In-Ga-Zn oxide (amorphous, 1:4:1 metal atomic ratio), Ga atom (neighbours O at 1.83, 1.85, 1.87 and 1.94 Å; nearest metal Zn at 2.78 Å; 4.77 Å from the defect) at an O vacancy (charge +1; the missing O was bonded to 1 Ga and 2 Zn; nearest metals Zn at 1.6 Å, Ga at 2.0 Å, Zn at 2.2 Å, Ga at 3.2 Å and In at 3.6 Å)
functional: LAK on r2SCAN geometries
remark: not checked against measurements; a learned potential made the glass; the isotropic part lacks core polarization; this form is never the stable one in HSE06
a_iso for ⁶⁹Ga: 44.4 MHz
smallest-magnitude ⁶⁹Ga A-tensor principal value: 42.0 MHz
⁶⁹Ga hyperfine coupling Ayy (intermediate-magnitude principal value): 42.1 MHz
principal ⁶⁹Ga hyperfine coupling constant of largest magnitude: 49.2 MHz

gaseous MoCl3(OiPr), name: trichloro(isopropoxo)molybdenum
functional: r2SCAN-D4//ωB97X-D3(BJ)
remark: the singlet is spin-contaminated, so the true gap is probably about twice this
ΔE(triplet → singlet) excluding zero-point energy: 0.39 eV

Sn–Ba pair (neutral atoms, isolated), energies in the center-of-mass system, collision at zero impact parameter, lowest state found
functional: scalar-relativistic PBE0
remark: not checked against measurements
r_min at 1000 eV: 0.742 Å
r_min at 3000 eV: 0.534 Å

oxygen atom adsorbed on the Ni/Si termination of NiSi(111), axes b < a < c, 1.3 O atoms/nm², most stable site
functional: RPBE on rescaled rev-vdW-DF2 geometries
remark: the same calculation in rev-vdW-DF2 missed its lab check on pure metals
ΔE_ads for H₂O(g) + * → O* + H₂(g) (negative if exothermic): -1.00 eV

the aqueous reaction H3PO4 + Si(OH)3(OGe(OH)3) → Si(OH)3(OP(O)(OH)2) + Ge(OH)4, undissociated molecules at 1 mol/L in pure water, no explicit solvent
functional: r2SCAN-D4/SMD//B3LYP-D4
remark: checked against only a few measurements
Gibbs free energy of reaction at 25 °C: 3.0 kJ/mol

Pt(MeCp)Me3 adsorbed on bare Si(100), with buckled dimers (p(2×2)), coverage 0.85 per nm², reacted: split into PtC8H13 (on Si) and CH3 (on Si), 4 Pt-C bonds opened
functional: r2SCAN+rVV10
remark: this method missed its lab check; other products may be lower
reactive adsorption energy relative to the gas-phase molecule (negative = exothermic): -4.26 eV

amorphous ternary oxide containing indium and zinc in a mole ratio of 1 to 1, O atom (bonded to 2 In and 2 Zn; 2.94 Å from the defect) at interstitial H (charge -1; as a hydroxyl; nearest metals Zn at 2.7 Å, In at 2.7 Å, In at 2.8 Å, Zn at 2.8 Å and In at 3.0 Å)
functional: DFT-r2SCAN
remark: such values missed their lab check; a learned potential made the glass; it may ionize in a larger cell; metals trap two of the electrons, and in HSE06 such forms are almost never as stable as charge +1; includes a lasting rearrangement of the glass
¹⁷O NMR quadrupolar coupling parameter C_Q: -3.11 MHz
asymmetry parameter η of the electric field gradient tensor: 0.73

hexagonal gallium nitride (GaN) (space group P6₃mc, No. 186), nitrogen vacancy at the (10-10) IDB* inversion domain boundary, charge state +1
functional: HSE06 on r2SCAN geometries
remark: not checked against measurements
segregation energy at the site closest to the fault plane (negative = bound): -0.246 eV